Computed values

CrB-type YGe (+0.8% biaxial strain parallel to (001)) was studied in rSCAN, where its volume equals 22.9 Å³/atom. Within r²SCAN, WVNbTi (space group F-43m) (+1.5% biaxial strain parallel to (001)) (remark: without LO-TO splitting) is found to have a highest zone-center phonon frequency of 234 cm-1. ordered Mg0.2Cd0.8Se0.2S0.8 (space group I-4) was studied in PET-OMAD-S+D3(BJ) (machine-learned potential), where its volume equals 24.1 Å³/atom. Within r²SCAN, GaS (space group Pnnm) (+1% uniaxial strain along [100]) is found to have a lattice constant a of 5.530 Å, a lattice constant b of 9.092 Å, a lattice constant c of 3.651 Å, a density of 3.682 g/cm³, a mean distance to the nearest neighbour of 2.318 Å and a shortest distance from S to its first shell of neighbours of 2.318 Å. As measured, unstrained GaS (P63/mmc) has a density of 3.86 g/cm³ (298 K). ordered Zn0.2Cd0.8S0.4Te0.6 (space group R3m) was studied in PBEsol, where its shear modulus (Hill average) equals 16.25 GPa, its Young's modulus (Hill average) equals 43.87 GPa, its elastic constant C11 equals 74.10 GPa, its elastic constant C12 equals 36.46 GPa, its elastic constant C13 equals 33.33 GPa and its elastic constant C33 equals 84.21 GPa. Cd3ZnTe4 (space group P3m1) was studied in HISS, where its elastic Debye temperature equals 180.8 K. ordered In0.2Al0.8N (space group R-3m) (P = 12 GPa) was studied in r²SCAN, where its volume equals 8.7 Å³/atom. Within PBEsol, ordered Ca2NCl0.5I0.5 (space group P-6m2) (P = 2 GPa) is found to have a volume of 19.6 Å³/atom. In4ZnP4S (space group R3m) was studied in LDA, where its theoretical band gap equals 0.37 eV. Within PBEsol+SOC, Co3Pt2 (space group R-3m) is found to have a net magnetic moment of 1.16 μB/atom. Ba3Sr5Si16 (space group Pm) was studied in PET-OMAD-S (machine-learned potential), where its shear modulus (Hill average) equals 19.03 GPa, its Young's modulus (Hill average) equals 48.19 GPa, its highest zone-centre vibration of the computed cell equals 485.2 cm⁻¹, its energy of mixing from BaSi2 and SrSi2 in the Pnma structure equals 22.65 meV/atom, its Poisson's ratio (Hill average) equals 0.266 and its longitudinal speed of sound in a polycrystal equals 4.147 km/s. Bi2In2Te5 (space group P-3m1) was studied in SCAN+rVV10, where its formation energy equals -0.22 eV/atom. Within r²SCAN, RbScS2 (space group R-3m) (on the lattice of RbYS2) is found to have a theoretical smallest direct gap of 2.789 eV. Within PET-OMAD-S (machine-learned potential), TaNbRu2 (space group Imma) is found to have a transverse speed of sound in a polycrystal of 2.099 km/s and an elastic Debye temperature of 283.7 K. BeC2 (space group P4_2/mnm) was studied in rVV10, where its lowest optical phonon at the zone centre (negative if imaginary) equals -433.2 cm⁻¹. ordered YOCl0.5I0.5 (space group P4mm) was studied in PBEsol, where its long-wavelength refractive index (mean over directions) equals 2.134 and its birefringence (extraordinary less ordinary index) equals -0.176.